First-principles data

Compound, Case, Method, Minimum Sc-Mo internuclear distance [angstrom], Sc solute Bader net charge [e], Extra boundary-normal displacement of the grains compared with the clean boundary (positive = expansion) [angstrom]
Sc at the Σ3 (111)[1-10] symmetric tilt grain boundary in bcc Mo, "substituting for Mo, 2.91 solute atoms per nm²", r2SCAN, 2.89, 1.46, 0.16